DFT results

## TiHf2Te6 in C2/m, +1% isotropic strain within the (100) plane
r2SCAN+D3(BJ) results
longest distance from Ti to its first shell of neighbours: 2.803 Å
strain normal to the (100) plane: -1.020 %

## Al8NbTi3 in Cm, under uniaxial strain of +2% in the [010] direction
r²SCAN results
longest distance from Ti to its first shell of neighbours: 3.008 Å
mean transverse strain: -0.498 %

## Ti5Pt in Cmmm, +1% uniaxial strain along [010]
r²SCAN results
longest distance from Ti to its first shell of neighbours: 3.387 Å
mean transverse strain: -0.307 %

## ordered Hf1.5Ti0.5Pt3 in Amm2, -1% isotropic strain within the (001) plane
r²SCAN results
longest distance from Ti to its first shell of neighbours: 3.391 Å
strain normal to the (001) plane: 0.863 %

## HfTiNi2Si2 in Amm2, +3% biaxial strain in the (001) plane
r²SCAN results
longest distance from Ti to its first shell of neighbours: 2.697 Å
strain normal to the (001) plane: -3.587 %

## Ti5VAg8 in Cmmm
GGA-PBEsol results
remark: not the ground state
longest distance from Ti to its first shell of neighbours: 3.276 Å

## ordered Hf0.5Zr0.25Ti0.25N in C2/m, +1.5% isotropic strain within the (100) plane
r²SCAN results
longest distance from Ti to its first shell of neighbours: 2.257 Å
strain normal to the (100) plane: -1.138 %

## IrTi2WO8 in Cmm2, under uniaxial strain of +0.75% in the [001] direction
r²SCAN results
longest distance from Ti to its first shell of neighbours: 2.057 Å
mean transverse strain: -0.261 %